DFT results

When C₂H₆AlBr₃Te (Pbcm, orthorhombic) is calculated with r2SCAN+rVV10, the electron effective mass m* is 0.84 m₀.
We ran r2SCAN+rVV10 on lead indium chloride (PbInCl₃) (R3̄, rhombohedral) and found that its electron effective mass m* is 1.40 m₀.
We ran r2SCAN+rVV10 on ZrP₂O₆F₂ (P3̄m1, trigonal) and found that its electron effective mass m* is 1.20 m₀.
When cesium potassium iron iodide (CsKFe₂I₈) (C2/m, monoclinic) is calculated with r2SCAN+U+rVV10, the electron effective mass m* is 3.70 m₀.
We ran r²SCAN on sodium neodymium terbium sulfide (Na₃Nd₂TbS₆) (C2/m, monoclinic) and found that its electron effective mass m* is 0.55 m₀.
When zinc manganese oxide (Zn₂Mn₃O₈) (Pmn2₁, orthorhombic) is calculated with r2SCAN+U, the electron effective mass m* is 1.80 m₀.
We ran r2SCAN+U on 6H-CsMnF₃ and found that its electron effective mass m* is 0.47 m₀.
We ran r²SCAN on lithium calcium osmium oxide (LiCa₃OsO₆) (R3̄c, rhombohedral) and found that its electron effective mass m* is 3.20 m₀.
When Fr3KH4 (Cmmm) is calculated with r2SCAN+rVV10, the electron effective mass m* is 0.45 m₀.
We ran r²SCAN on lithium actinium thorium nitride (LiAcTh₂N₄) (Cmcm, orthorhombic) and found that its electron effective mass m* is 0.65 m₀.
We ran r2SCAN+rVV10 on rubidium lithium titanium selenide (Rb₂Li₂TiSe₄) (P4₂/mcm, tetragonal) and found that its electron effective mass m* is 2.30 m₀.
When Na3ScSb2S6 (C2/m) is calculated with r²SCAN, the electron effective mass m* is 0.61 m₀.
We ran r2SCAN+rVV10 on cubic Na₃Sb (Fm3̄m, cubic) and found that its electron effective mass m* is 0.24 m₀.
We ran r2SCAN+rVV10 on intermetallic Cs₂NaBi (P6₃/mmc, hexagonal) and found that its electron effective mass m* is 0.16 m₀.
When PrNdH₂I₄ (P6̄m2, hexagonal) is calculated with r2SCAN+rVV10, the electron effective mass m* is 0.92 m₀.
When lead uranium tin sulfide (PbUSn₂S₆) (R3, rhombohedral) is calculated with r2SCAN+rVV10, the electron effective mass m* is 37.00 m₀.
When thallium copper ruthenium fluoride (Tl₂Cu₃RuF₁₂) (C2/m, monoclinic) is calculated with r²SCAN, the electron effective mass m* is 5.00 m₀.
When CsCoRhS3 (P21/m) is calculated with r²SCAN, the electron effective mass m* is 4.50 m₀.
We ran r2SCAN+U+rVV10 on C₂₀H₂₈MnNa₂O₂₆ (C2/m, monoclinic) and found that its electron effective mass m* is 6.00 m₀.
We ran r²SCAN on strontium magnesium iron hydride (SrMg₂FeH₈) (P3̄m1, trigonal) and found that its electron effective mass m* is 0.80 m₀.
When calcium titanium vanadium oxide (CaTiVO₅) (C2/c, monoclinic) is calculated with r2SCAN+U, the electron effective mass m* is 1.30 m₀.
When LiMnP₂S₆ (C2, monoclinic) is calculated with r2SCAN+rVV10, the electron effective mass m* is 3.80 m₀.
When rubidium tin hydride (RbSnH) (P2₁/m, monoclinic) is calculated with r2SCAN+rVV10, the electron effective mass m* is 0.18 m₀.
When neodymium tantalum oxide (NdTaO₄) (P2₁/c, monoclinic) is calculated with r²SCAN, the electron effective mass m* is 1.40 m₀.
We ran r²SCAN on epsilon-VO(PO₄) (Cc, monoclinic) and found that its electron effective mass m* is 2.70 m₀.
We ran r2SCAN+rVV10 on C₇H₆S₅ (P1̄, triclinic) and found that its electron effective mass m* is 2.00 m₀.
When cesium calcium zinc sulfide (Cs₂CaZn₂S₄) (C2/m, monoclinic) is calculated with r2SCAN+rVV10, the electron effective mass m* is 0.43 m₀.
We ran r2SCAN+U+rVV10 on iron indium bromide (Fe₂InBr₈) (Cm, monoclinic) and found that its electron effective mass m* is 16.00 m₀.
We ran r2SCAN+rVV10 on NpI₃Cl (Cmcm, orthorhombic) and found that its electron effective mass m* is 14.00 m₀.
When Tl3Zn2Cl2F5 (I4/mmm) is calculated with r2SCAN+rVV10, the electron effective mass m* is 0.70 m₀.
When BaInAsO (Pmc2₁, orthorhombic) is calculated with r2SCAN+rVV10, the electron effective mass m* is 0.25 m₀.
We ran r2SCAN+rVV10 on rubidium indium tin chloride (RbInSnCl₆) (P312, trigonal) and found that its electron effective mass m* is 1.10 m₀.